DFT results

We ran r²SCAN on a zinc-vacancy complex (Zn_Ru–V_Ru) in hcp ruthenium (in the lowest-lying minimum on its diffusion path) (remark: a rival form or path lies close; the same calculation in PBEsol missed its lab check) and found that its minimum principal component of the elastic dipole tensor (positive = expansive) is -9.0 eV, its middle principal value of the elastic dipole tensor P_ij (positive = expands the crystal) is -8.9 eV and its highest principal component of the elastic dipole tensor, P_max (positive for expansion of the host) is -5.1 eV.
We ran r2SCAN+rVV10 on the reaction N-H* + HfCl4 → N-HfCl3* + HCl at a full inhibitor layer of 1,2-ethanedithiol (bound by ethanedithiol + NH2* → C2H5S2* + NH3; 3.4 per nm²) on a-Si3N4 slab terminated by NH2 (4.3 nm⁻²) and NH (4.3 nm⁻²) (1.16 nm² of surface per supercell) (remark: not checked against measurements; from a constrained structure, not a true saddle; its edge-sharing tetrahedra may be unusually reactive; one patch of a glass that a learned potential made; the reference layer relaxed to a lower form; the slab has a lower form) and found that its transition-state energy relative to the separated reactants is 0.79 eV, its transition-state energy relative to the adsorbed state is 2.05 eV and its inhibitor-induced shift in transition-state energy (inhibited minus uninhibited surface, each at its best site) is 2.08 eV.
When gaseous [W(OH)5]2 is calculated with ωB97M-V//PBE0-D3(BJ) (remark: a ground state's spin is unsure), the spin multiplicity 2S+1 of the electronic ground state is 3.
When single Ti atom on freestanding pristine monolayer 1T-PtS2 is calculated with r2SCAN+rVV10 (remark: this method missed its lab check), the E_bind at the most favourable binding site, free-atom reference, positive when bound is 6.09 eV and the most favorable site energy measured from bulk titanium is -1.21 eV.